Computed values

Q: What does r2SCAN+rVV10 on rev-vdW-DF2 geometries give for an ordered monolayer of the thiol C18H38S (R-SH → RS* + H*, R = octadecyl, H* on a surface anion) on bare (-111) surface of the monoclinic polymorph of ZrO2 (remark: this kind of calculation missed its lab check; at one density or more, protons moved, so the layer isn't quite the equation's product)?
A: The surface coverage giving the lowest energy per molecule, out of 2.25 and 4.51 is 2.25 molecules/nm².

Q: What does HSE06 give for H_O (one H on an O site) in amorphous In-Ga-Zn oxide with In:Ga:Zn = 3:2:1 (averaged over sites, E_F = CBM, ½O2 and ½H2 references) (remark: a learned potential made the glass; not checked against measurements)?
A: The ΔE_f (charge +1) is 3.06 eV.

Q: What does CCSD(T)//ωB97X-D3(BJ) give for the reaction YFCl2(g) + e⁻ → YFCl(g) + Cl⁻(g) (remark: not checked against measurements)?
A: The thermochemical reaction threshold ΔE(0 K) is 1.76 eV.

Q: What does ωB97M-V//PBE0-D3(BJ) give for the gas-phase reaction CH3N(CH3)CHCH2 → HN(CH3)2 + C2H2 (remark: not checked against measurements)?
A: The Δ_rH(298 K) is 165.9 kJ mol⁻¹.

Q: What does r2SCAN give for nitrogen at the oxygen position (N_{O}) in trigonal LiNbO3?
A: The nearest-neighbour N–O distance, charge state +5 is 1.27 Å, the off-center displacement of N (charge state +5) is 1.43 Å, the nearest-neighbour N–O distance, charge state +4 is 1.35 Å and the off-center displacement of N (charge state +4) is 1.51 Å.

Task: estimate the harmonic transition-state theory on r2SCAN+rVV10//rev-vdW-DF2 result for the reaction CoCl2* → CoCl* + Cl* on Si-terminated CoSi2(111) (remark: the same calculation in rev-vdW-DF2 missed its lab check on barriers).
Answer: base-10 logarithm of the forward reaction rate constant in s⁻¹ at 200 °C 9.5, base-10 logarithm of the forward reaction rate constant in s⁻¹ at 300 °C 10.1, base-10 logarithm of the forward reaction rate constant in s⁻¹ at 400 °C 10.4, log10 of the reverse reaction rate per site in s⁻¹ at unit coverages and 300 °C 9.5 and log10 of the reactive sticking probability at 300 °C 0.0

Q: What does LAK + Boltzmann transport with a constant relaxation time give for Ca2Cu2Ga (Immm, No. 71) (r²SCAN geometry, a < b < c setting) (remark: the same calculation in r2SCAN missed its lab check on Hall coefficients for a constant mean free path; the mean Hall coefficient's sign depends on the scattering that is assumed; so anisotropic that a polycrystal's value can lie far from the mean)?
A: The normal Hall coefficient at 295 K (low field along a, negative for n-type conduction) is -2.54 ×10⁻¹⁰ m³/C, the ordinary low-field Hall coefficient R_H for B ∥ b at 295 K (negative for electrons) is 0.789 ×10⁻¹⁰ m³/C, the 295 K low-field ordinary Hall coefficient (B along c, electrons negative, holes positive) is 1.56 ×10⁻¹⁰ m³/C and the orientation-averaged normal Hall coefficient at 295 K (low field, negative for n-type conduction) is -0.065 ×10⁻¹⁰ m³/C.

Q: What does B2GP-PLYP-D3(BJ)//ωB97X-D3(BJ) give for the gas-phase dissociative ionization e⁻ + Ti(CH2SiMe3)Cl3 → TiCl3⁺ + CH2SiMe3 + 2 e⁻ (remark: not checked against measurements)?
A: The thermochemical reaction threshold ΔE(0 K) is 11.34 eV.